DFT results

* Ga/Ta-substituted CaTiO$_3$ in the perovskite structure (1 Ti-site Ga and 1 Ti-site Ta per 8 f.u.), lowest arrangement found, stress-free, space group P1, pseudocubic axes a ≤ b ≤ c, single domain at 0 K and fixed strain: r2SCAN+rVV10 with PBEsol's Born charges and ε∞ (remark: this method missed its lab check; the cell is polar, so this may be a frozen ferroelectric's response; r2SCAN+rVV10 overestimates undoped CaTiO3's permittivity) permittivity between fields of ±1 MV/cm (along b) 149, polarization induced by 1 MV/cm (along b, in the stiffer sense) 11.61 μC/cm², energy density stored at 1 MV/cm (along b, in the stiffer sense) 4.40 J/cm³, polarization induced by 1 MV/cm (along b, in the softer sense) 14.54 μC/cm², energy density stored at 1 MV/cm (along b, in the softer sense) 4.81 J/cm³